{"compound": "H2CdGeO4", "space_group": "Pm", "system": "-3% biaxial strain in the (001) plane", "method": "SevenNet-l3i5 (machine-learned potential)", "E_strain [meV/atom]": 11.43, "direction-averaged in-plane stress σip (positive for tension) [GPa]": -6.662}
{"compound": "stannite-type Ag2S4SnZn", "system": "+1.8% shear strain between [110] and [001]", "method": "PBE", "E_strain [meV/atom]": 0.609, "shearing stress (τ) [GPa]": 0.459}
{"compound": "Sr2GaSbO6", "space_group": "Fm-3m", "system": "+1% biaxial strain in the (110) plane", "method": "PBEsol", "E_strain [meV/atom]": 2.151, "direction-averaged in-plane stress σip (positive for tension) [GPa]": 3.167}
{"compound": "MgN2Sn", "space_group": "P3m1", "system": "-1% biaxial strain in the (0001) plane", "method": "PBE", "E_strain [meV/atom]": 2.422, "direction-averaged in-plane stress σip (positive for tension) [GPa]": -2.608}
{"compound": "RuCoAl", "space_group": "Cmcm", "system": "+2% biaxial strain in the (001) plane", "method": "PBEsol", "remark": "doubtful", "E_strain [meV/atom]": 11.61}
{"compound": "rutile O2Sn", "space_group": "P4_2/mnm", "system": "+0.75% uniaxial strain along [100]", "method": "SevenNet-l3i5 (machine-learned potential)", "E_strain [meV/atom]": 0.242, "applied uniaxial stress (σ > 0 for tension) [GPa]": 0.823}
{"compound": "AlAs4Ga3", "space_group": "R3m", "system": "+4.5% uniaxial strain along [1-100]", "method": "PBEsol", "E_strain [meV/atom]": 15.09, "applied uniaxial stress (σ > 0 for tension) [GPa]": 4.782}
{"compound": "KNbS3", "space_group": "R3m", "system": "+0.75% uniaxial strain along [0001]", "method": "PBE", "E_strain [meV/atom]": 0.136, "applied uniaxial stress (σ > 0 for tension) [GPa]": 0.386}
{"compound": "Li3NbS4", "space_group": "P-43m", "system": "+1.5% biaxial strain in the (001) plane", "method": "optB88-vdW", "E_strain [meV/atom]": 1.243, "direction-averaged in-plane stress σip (positive for tension) [GPa]": 0.483}
{"compound": "As3GaIn3Sb", "space_group": "R3m", "system": "+1% biaxial strain in the (0001) plane, other dimensions held", "method": "LDA", "E_strain [meV/atom]": 2.402, "direction-averaged in-plane stress σip (positive for tension) [GPa]": 1.358}
{"compound": "F3Y", "space_group": "Pnma", "system": "+4.5% biaxial strain in the (001) plane", "method": "PBE", "E_strain [meV/atom]": 17.84, "direction-averaged in-plane stress σip (positive for tension) [GPa]": 4.878}
{"compound": "FeMn5Sn2", "space_group": "Amm2", "system": "+2.4% biaxial strain in the (010) plane, other dimensions held", "method": "PET-OMat-S (machine-learned potential)", "E_strain [meV/atom]": 11.89, "direction-averaged in-plane stress σip (positive for tension) [GPa]": 4.797}
{"compound": "GeSi3", "space_group": "Pmc2_1", "system": "+2.25% shear strain between [001] and [100]", "method": "GFN1-xTB (tight binding)", "E_strain [meV/atom]": 1.156, "shearing stress (τ) [GPa]": 0.718}
{"compound": "WMo3S8", "space_group": "Cm", "system": "+1.5% uniaxial strain along [001], other dimensions held", "method": "GFN1-xTB (tight binding)", "remark": "doubtful: it relaxed to a cell whose proportions differ from the given one's by over 8%", "E_strain [meV/atom]": 1.948, "applied uniaxial stress (σ > 0 for tension) [GPa]": 2.343}
{"compound": "Al2GaSb3", "space_group": "P3m1", "system": "-1.2% uniaxial strain along [0001]", "method": "PET-OMAD-S (machine-learned potential)", "E_strain [meV/atom]": 1.159, "applied uniaxial stress (σ > 0 for tension) [GPa]": -1.068}
{"compound": "Ba3O9TaTi2", "space_group": "P4/mmm", "system": "-2% biaxial strain in the (001) plane", "method": "MACE-MPA-0 (machine-learned potential)", "E_strain [meV/atom]": 10.77, "direction-averaged in-plane stress σip (positive for tension) [GPa]": -6.535}